Calculated properties

We ran r2SCAN+rVV10 on a bilayer of α-In2Se3-type In2S3 (fourfold side down) on α-In2Se3-type In2S3 (fourfold side up) in AcBbA BcCaB stacking (at -4% biaxial strain, sites lettered from the bottom, anions in capitals) (remark: not checked against measurements; a layer's own planes slip at some shifts, so it may keep its form only by symmetry) and found that its interlayer distance between facing atomic planes is 3.088 angstrom, its electrostatic potential of the top vacuum region relative to the bottom one is 2.4 mV, its interlayer shear phonon frequency with the layers treated as rigid is 13.1 1/cm, its out-of-plane rigid-layer mode frequency is 24.8 1/cm, its ⟨φ⟩_top − ⟨φ⟩_bottom (layer averages of the electrostatic potential at the atoms) is 1.9 mV and its electron transfer between the layers (positive when the upper layer gains electrons) is 0.19 ×10¹² cm⁻². We ran LDA on Mg and Si co-doped wurtzite GaN (16.7% and 16.7% of cation sites, respectively) ((0001)-oriented film at -2% biaxial strain, single Ga32Mg8Si8N48 special quasirandom structure, lowest unconstrained polarization-switching path found for 48 formula units) (remark: not checked against measurements) and found that its switching barrier Eb is 113.2 meV per formula unit. When an O atom (bonded to 4 In; 3.98 Å from the defect) at an O vacancy holding one H (charge +1; as H on metal; the missing O was bonded to 3 In; nearest metals In at 2.0 Å, In at 2.0 Å, In at 2.2 Å, Zn at 3.3 Å and In at 3.6 Å) in indium zinc oxide (amorphous, 5 In per 1 Zn) is calculated with r2SCAN (remark: not checked against measurements; a learned potential made the glass; without the cell's charged background, about 0.2 eV higher per unit of positive charge; with the core hole its sign may differ), the initial-state contribution to the O 1s binding energy shift from the average over O atoms in the defect-free film is 0.18 eV and the defect-induced initial-state shift in the O 1s binding energy of the same atom is 0.08 eV. When an O atom (neighbours Ga at 1.91 Å (which has 4 O), Ga at 1.94 Å (5 O), Zn at 2.01 Å (4 O)) in amorphous In-Ga-Zn oxide (In:Ga:Zn = 1:3:2) (defect-free, quenched sample 8, 1 eV broadening, energy scale calibrated to ZnO's measured peak) is calculated with r2SCAN with a full core hole (remark: such values missed their lab check; a learned potential made the glass), the O K-edge absorption threshold (taken at a cross-section of 0.25 Mb) is 532.20 eV, the O K-edge absorption centroid position in the 528–548 eV window is 538.37 eV, the energy position of peak 1 of 4 in the O K-edge X-ray absorption near-edge structure is 534.1 eV, the energy position of oxygen K-edge XANES peak 2 of 4 is 538.4 eV, the energy position of peak 3 of 4 in the O K-edge absorption spectrum is 540.6 eV and the O K-edge XAS peak position (4th of 4 peaks) is 544.7 eV. We ran r2SCAN-D4/SMD//B3LYP-D4 on the cleavage of the Si–O bond by aqueous HF2⁻ in the Si(OH)2F-OSi(OH)3 cluster model of SiO2 (extra explicit waters: 4, etchant: 1 M, mechanism: associative) (remark: this method missed its lab check; the change with temperature is unreliable; the vibrations don't confirm a saddle) and found that its common logarithm of the transition-state theory (TST) rate per bond per second in 1 molar etchant at 80 °C is 6.6. We ran rev-vdW-DF2 on the band of the O-H stretch of OH bonded to three Mo (one mode per cell) at the reacting site after the step H2O → OH* + H* (H2O dissociates at a bond to H) on clean Mo(110) (A_cell = 1.1 nm²) (remark: not checked against measurements; the product may have lower forms) and found that its infrared band strength per cell for out-of-plane polarisation is 33 km/mol. When La diffusing interstitially in InP (path: the lowest for long-range travel, charge +3) is calculated with HSE06 (remark: a rival form or path lies close; the same calculation in r2SCAN missed its lab check), the pressure derivative of the migration barrier, dE_m/dP is -5.8 Å^3, the lowest slope of migration energy vs. tensile biaxial strain in the (001) plane among hop orientations is -4 meV/%, the biaxial strain sensitivity of the activation energy for migration, (001) plane, tension positive, signed maximum over orientations is 36 meV/%, the (∂Em/∂ε)_min over orientations, uniaxial stress along [110], tension positive is -16 meV/% and the highest change in migration barrier per unit tensile strain over all orientations, uniaxial stress along [110] is 29 meV/%. When gaseous NbCl5(NMe3) (name: pentachloro(trimethylamine)niobium) is calculated with ωB97X-D3(BJ), the center-to-ligand d_min(Nb–Cl) is 2.253 angstrom, the longest centre–ligand distance r_max(Nb–Cl) is 2.314 angstrom, the distance between the niobium and nitrogen atoms is 2.491 angstrom, the minimum Cl-Nb-Cl angle is 88 degrees, the largest chlorine–niobium–chlorine bond angle is 170 degrees and the θ_min(Cl–Nb–N) is 81 degrees. When Cl on O's site next to La on Zr's site in monoclinic ZrO2 (P21/c) (in its lowest form at each charge) is calculated with DD-r2SCAN (remark: not checked against measurements), the lowest principal value of the force dipole tensor at defect charge q = 0 (positive when it dilates the crystal) is 9.2 eV, the middle principal value of the elastic dipole tensor Pij at q = 0 (positive = expands the crystal) is 23.8 eV and the elastic dipole tensor, max. principal value (q = 0, > 0 for expansion) is 39.5 eV. When an O atom (bonded to 4 In at 2.09 to 2.31 Å) in indium gallium oxide (amorphous, 3 In per 1 Ga) (undefected host, quenched structure no. 8) is calculated with r2SCAN (remark: such values missed their lab check; a learned potential made the glass), the ¹⁷O quadrupolar coupling constant C_Q is 1.44 MHz and the EFG asymmetry parameter η is 0.58. When a ZrS2-supported ZrSSe layer (S-Zr-Se bottom to top) under the AbC AbC → AbC BcA sliding transition (anion positions in capital letters, lowest plane first, strained to remove the lattice mismatch) is calculated with r2SCAN+rVV10 (remark: not checked against measurements), the binding energy between the layers in AbC AbC stacking is 16.90 meV Å⁻², the interlayer slip barrier from AbC AbC stacking is 25.58 meV per unit cell, the sliding barrier per area out of AbC AbC stacking is 2.153 meV Å⁻², the interlayer slip barrier from AbC BcA stacking is 3.97 meV per unit cell and the peak interlayer shear stress out of AbC AbC stacking is 410 MPa. When the insertion channel of the gas-phase SiCl2 + MoI4 reaction leading to Mo(SiCl2I)I3 is calculated with ωB97X-D3(BJ), the bond length r(Mo–I) (reactant 1, reacting bond) is 2.53 angstrom, the Mayer bond order of the reacting Mo-I bond in the first reactant is 1.28 and the Hirshfeld charge of Mo in the first reactant is 0.34 e. We ran PBEsol on the band of the O-H stretch of OH bonded to Si (2 modes per cell) at the reacting site before the step O-H* + Hf(NMe2)4 → O-Hf(NMe2)3* + HNMe2 on Si0.5Ge0.5(100), with OH on each dimer's Si and H on its Ge, on alternate sides of the row (1.2 nm² cell) (remark: not checked against measurements; one random arrangement of the alloy) and found that its infrared band strength per cell for out-of-plane polarisation is 31 km/mol. We ran HSE06 on the Ga_Hf–W_Hf pair in ZrHfO4 (No. 7) (polar orthorhombic phase, Hf and Zr in alternate (001) planes, charge -2, spin 3/2, about C1 symmetry, nucleus: W with 6 O at 2.05 to 2.20 Å, part of the defect and with the most spin) (remark: transition-metal guests' couplings missed their lab check; much of the isotropic part may be the PAW potential's error; the PAW potential made test molecules' isotropic parts too large; the orbital term is left out, and may be large; the isotropic part lacks core polarization; in a test radical the isotropic part was over 25% off the all-electron value) and found that its tungsten-183 isotropic HFCC is -144 MHz. When a Si dangling bond (backed by three Si, a model of the Pb1 centre) near the interface of interface model 2 of SiO2 on Si(001) (1.1 Å into the Si from interface 2, total charge 0, reaction: Si• + HF → Si-F + H) is calculated with LC-ωPBE (remark: one path at one site in one model; the released atom ends up bonded, not free; an end point may not be fully relaxed; not checked against measurements), the activation energy of the forward reaction is 1.53 eV. When the surface reaction CHCHCHCHCCH_ads → CHCHCH_ads + CHCCH_ads at the Hf/N-terminated (100) surface of HfN is calculated with optB88-vdW//rev-vdW-DF2 (remark: not checked against measurements), the reaction energy at infinite separation of the adsorbed species is 0.40 eV. When P on Si's site next to a vacancy of Si in HfSiO4 (I41/amd) (charge 0, C1 symmetry, local vibrational mode: the highest of 2, mainly a stretch of O-O) is calculated with RPBE at r2SCAN's lattice (remark: its lab check passed, but had no case like this; may lie within the host's longitudinal optical band), the harmonic wavenumber is 1134 1/cm. We ran r2SCAN+rVV10 on rev-vdW-DF2 geometries on an ordered monolayer of the thiol C6HF5S (R-SH → RS* + ½ H2, R = pentafluorophenyl) on adsorbate-free RuAl(110) (3.99 × 10¹⁴ molecules/cm², 2 per cell) (remark: not checked against measurements; r2SCAN+rVV10's magnetism here may be an artefact) and found that its WF of the uncoated surface is 4.82 eV. When the As_Si–O_Ni pair with O off-center in NiSi (No. 62) (MnP-type, 96-site supercell, pair separation 2.91 Å, lattice-site separation 2.26 Å, no common host neighbors, O coordinated by 3 Si) is calculated with r2SCAN, the shortest O-Si interatomic distance is 1.75 angstrom and the offset Δr(O) from the lattice site is 1.13 angstrom. When F⁻-induced scission of the Si-Cl bond of the halogen-etched Si model cluster Si(SiH3)3-Cl in water (extra explicit waters: 4, etchant: 1 M, mechanism: associative) is calculated with ωB97M-V/C-PCM//B3LYP-D4 (remark: this method missed its lab check; no saddle was found, so a constrained structure stands in for it), the ΔG(isolated reactants → transition state 2) for cleavage of the Si–Cl bond at 25 °C is -36.1 kJ mol⁻¹. We ran CCSD(T)//ωB97X-D3(BJ) on the gas-phase ion-pair formation e⁻ + Pt(CO)2(NCMe) → Pt(CO)2⁻ + MeCN⁺ + e⁻ (NCMe: acetonitrile) (remark: not checked against measurements) and found that its minimum energy thermochemically required for the reaction at 0 K is 11.62 eV. When Ir solute substituting for Nb at the screw dislocation with Burgers vector 1/2⟨111⟩ in Nb (No. 229) (b = 1/2⟨111⟩, line direction ⟨111⟩, defect spacing of 8.5 Å along the line) is calculated with RPBE on PBEsol geometries (remark: the same calculation in r2SCAN missed its lab check in other metals; only the best place tried, as it's hardly bound or is repelled), the segregation energy to the dislocation, sign chosen so that positive means attraction is -0.06 eV. We ran HSE06 on the C_O–La_Hf pair in monoclinic HfO2 (charge -2, spin 1/2, on the O site with 4 Hf at a mean 2.20 Å, about C1 symmetry, nucleus: O with 2 Hf at 1.97 to 2.05 Å and 1 La at 2.27 Å, 4.43 Å from the atom with the most spin) and found that its atomic p spin population ρp (PAW sphere) is 0.010 electrons. When Sb_C in C (No. 227) (defect charge of +1) is calculated with HSE06 (partly with r2SCAN force constants) + T-matrix (remark: not checked against measurements; from a small supercell, whose images affect the defect strongly), the lowest phonon scattering resonance frequency (sharp or broad) from phase-shift analysis is 6.7 THz.